r2SCAN meta-GGA gives substitutional hafnium on the aluminum site paired with substitutional magnesium on the aluminum site in alpha-Al2O3 (R-3c) (most stable geometry for each charge state) (remark: its two charges lie on unlike sites or axes; not checked against measurements) an acceptor level (0/1-) above E_v of 6.40 eV, a pressure derivative of the (0/-1) level position above the valence-band maximum of 12 meV/GPa and a pressure derivative of the (0/-1) level depth below the conduction-band minimum of 37 meV/GPa.

HSE06 hybrid DFT gives substitutional silicon on the boron site paired with a boron-site vacancy in cubic BN (charge +1, spin 3/2, about Cs symmetry, nucleus: B with 4 N at 1.53 to 1.58 Å, 3.09 Å from the atom with the most spin, mean of 2 alike) a C_Q(¹¹B) of 0.29 MHz, an electric field gradient asymmetry parameter of 0.45, a spin-up minus spin-down electron count in the atom's Voronoi cell of -0.007 electrons, a s-orbital spin population in the atom's PAW sphere of -0.004 electrons and a p-orbital spin population in the atom's PAW sphere of -0.012 electrons.

DFT (PBEsol) predicts that the band of the Ga-H stretch of GaH bonded to three N (2 modes per cell) at the reacting site before the step H* + H* → H2(g) (at two neighbouring top atoms (Ga-H and Ga-H); with H on three top atoms in four) on H-covered Al0.25Ga0.75N(0001) (supercell cross-section 1.0 nm²) (remark: not checked against measurements; rough, from few k-points) has an integrated IR absorption intensity per cell, summed over both in-plane polarisations of 1.2 km/mol.

RPBE//r2SCAN+rVV10 predicts that the reaction AsHC(CH3)3* → AsH* + H* + CH2C(CH3)2(g) (β-hydride elimination; the group's β H atom goes to a surface Ge atom that is two bonds from its site) at the two atoms of one dimer (Ge-AsHC(CH3)3 and Ge-H) on otherwise bare Ge(001)-(2×1) (periodic surface cell, 2.56 nm²) (remark: not checked against measurements; a lower path may exist) has an activation energy E_a of 2.10 eV and a reverse activation barrier measured from the adsorbed final state of 1.47 eV.

r2SCAN+rVV10 predicts that a surface In atom (bonded to 5 O, and to Cl of the adsorbate; 0.8 Å below the adsorbate-free surface's top heavy atom) beside reacted ZrCl4 (split into Cl3Zr (on In and O) and Cl (on In)) on bare bixbyite In2O3(111) (coverage 0.56 per nm²) (remark: other products may be lower) has a shortest In-O bond distance of 2.12 Å, a longest In–O bond length of 2.23 Å and an indium–chlorine bond distance to the adsorbate of 2.82 Å.

rev-vdW-DF2 predicts that H2 adsorbed on Al-terminated Al3Ti(110) precovered with 17.1 Al per nm² (1.4 nm² cell) (remark: this method missed its lab check on clean surfaces) has a ΔE_ads (negative for stable adsorption) of -0.04 eV and a change in adsorption energy relative to the clean surface (positive = weaker binding) of 0.01 eV.

ωB97M-V/SMD//B3LYP-D4 gives the HF2⁻-induced splitting of the Si–Si linkage in SiH2F-SiH3 (a molecular model of silicon) in water with NH4⁺ present (microsolvated by 3 additional H2O, c(preassociated etchant) = 1 mol/L, associative path) (remark: this method missed its lab check) a ΔE_elec of the reactant complex vs. separated reactants of -31.7 kJ/mol, an electronic energy ΔE of transition state 1 (2 hydrogen transfers and Si–F bond formation) referenced to the free reactants of -20.7 kJ/mol, an electronic energy of intermediate 1 (adduct) referenced to the infinitely separated reactants of -43.3 kJ/mol, a second-transition-state electronic energy ΔE measured from the isolated reactants (Si–Si bond scission) of 27.1 kJ/mol, an E_el(INT2, bond cleaved, new group on the center) − E_el(separated reactants) of 18.7 kJ/mol and an electronic energy of the third transition state relative to the separated reactants (Si-O forms and 3 H transfers) of 27.3 kJ/mol.

HSE06 (partly with r2SCAN force constants) + T-matrix and Boltzmann transport gives Pt on Ga's site in wurtzite GaN (P63mc) (charge -1, 2 unpaired electrons, no free-carrier scattering, 1e20 defects/cm³, 300 K, relaxation-time approximation) (remark: the same calculation in r2SCAN missed its lab check on dopants that give free carriers; the defect's scattering is probably a little low; leaves out scattering by the defect's spin or reorientation) a vibrational frequency below which modes carry 50% of the phonon heat flux of 4.5 THz and a phonon mean free path at 50% cumulative thermal conductivity of 85 nm.

r2SCAN+rVV10 predicts that initially bare 4H-SiC(11-20), after adsorbing 18.6 F per nm² (1.07 nm² cell) (remark: a rebuilt layer, which a real surface needn't reach; from a provisional projection) has a bond-averaged F-Si ICOHP for added F atoms with Si coordination number 1 of -9.03 eV and an average F–Si ICOBI of added F atoms coordinated to 1 Si of 0.68.

r2SCAN+rVV10 predicts that the band of the O-H stretch of OH bonded to Hf (the highest in wavenumber of 3 such; one mode per cell) at the reacting site before the step Hf-O-H* + Ti(OMe)4 → Hf-O-Ti(OMe)3* + MeOH (earlier: HfCl4 binds at O-H and loses Cl as HCl, then H2O replaces the grafted group's Cl with OH, releasing HCl (three times)) on α-cristobalite SiO2(101) with a single-silanol density of 4.9 nm⁻² (supercell cross-section 1.6 nm²) (remark: such values missed their lab check in r2SCAN+rVV10) has a band position (harmonic approximation) of 3928 cm^-1, a ν_anh (Morse estimate) of 3743 cm^-1 and a harmonic wavenumber after deuteration (H → D) of 2864 cm^-1.

harmonic transition-state theory on optB88-vdW//rev-vdW-DF2 gives the elementary step SiH2I2* → SiH2I* + I* on tetragonal MoSi2(112) (Si termination) with CO pre-adsorbed at 9.7 per nm² (cell cross-section 1.24 nm^2) (remark: the same calculation in rev-vdW-DF2 missed its lab check on clean surfaces' barriers; the layer has a lower arrangement that the search missed; the barrier may be too high, as the path starts above the reactants' lowest state; the surface itself rearranges; counts from the reactant's rearranged layer; the top may be too high, as its layer is in a higher form than the reactant's; may include a further rebuilding of the surface) a log10 γ (reaction probability per gas-phase collision with the surface, no blocking by the layer, 300 °C) of -16.0.

r2SCAN meta-GGA gives lanthanum in place of an molybdenum atom in amorphous Mo2C (mean across local environments, one per site) (remark: not checked against measurements; a learned potential made the glass) a site-substitution energy against elemental bulk La and Mo of 2.37 eV.